Calculated properties

K3LiPb4 [Cmcm] by HSE06 hybrid DFT => calculated E_g (direct) 0.70 eV, calculated band gap in the presence of spin-orbit coupling 0.48 eV
Rb2LiSbCl6 [Fm-3m] by HSE06 hybrid DFT => calculated E_g (direct) 4.17 eV, calculated band gap in the presence of spin-orbit coupling 3.54 eV
Bi14O16(SO2)(SO4)4 [C2], (001) surface by r2SCAN+rVV10 (remark: may be polar) => surface energy γ 0.79 J/m²
CaBi6V4O20 [P-1] by HSE06 hybrid DFT => calculated band gap E_g 4.16 eV